First-principles data

| compound | space group | case | method | remark | result | lab value |
|---|---|---|---|---|---|---|
| Ba₂Zr₇O₁₆ | R-3 | - | PBEsol | - | enthalpy of formation -3.5 eV/atom | - |
| InGaAlAs₃ | Imm2 | - | PET-OMat-S (machine-learned potential) | - | minimum optical phonon frequency ω_min at the Γ point (imaginary modes negative) 56.67 cm⁻¹ | - |
| InGaN2 | P3m1 | Zn substituting for Ga, 1 in 9 | AM05 | doubtful: it includes the strain energy of another functional's geometry | substitution energy 2.0 eV | - |
| In2SeS | Cm | neutral In vacancy (site 1 of 6), 36-atom cell, from the pure elements | PBE+D3(BJ) | - | formation energy E_f 2.5 eV | - |
| BiSb₃Se₃Te₃ | Pm | neutral Se(Te) (next to 2 Bi and 1 Sb), relative to the pure elements, supercell of 40 atoms | PET-MAD-S 1.6+D3(BJ) (machine-learned potential) | - | formation energy E_f -0.2 eV | - |
| layered lithium niobite | - | P(O), 1-in-16 replacement | WC | doubtful: it includes the strain energy of another functional's geometry | substitution energy 6.0 eV | - |
| TiW₇ | P2/m | vanadium substitutional on Ti, 1-in-4 replacement | PBE | - | a 2.759 Å; lattice constant b 4.484 Å; length of lattice vector c 10.39 Å; doped-site bond distance d_avg, averaged over the 8 nearest neighbours 2.729 Å; change in average atomic volume -0.453 % | - |
| ordered ZnS₀.₅Se₀.₅(11-20) surface | R3m | 4.0 Å thin film | PBE | - | computed electronic band gap 2.6 eV | - |
| chalcopyrite ZnGeAs2 | I-42d | neutral Ge interstitial, 32-atom cell | LDA | - | computed widest band gap in the vicinity of the Fermi level 0.204 eV; computed gap between the highest occupied and lowest unoccupied levels 0.204 eV | undoped ZnGeAs2 (I-42d): band gap 1.15 eV |
| rhombohedral Bi | R-3m | (0001) surface, 7.8 Å film | LDA | doubtful | DOS near EF (about ±0.2 eV) 0.108 states/eV per atom | - |
| rutile vanadium(IV) oxide | - | - | HSE03 | - | largest atomic spin magnetic moment 0.844 μ_B | - |
| γ-titanium monoaluminide(110) surface | P4/mmm | 12.0 Å thin film | PBEsol | - | WF 4.1 eV | - |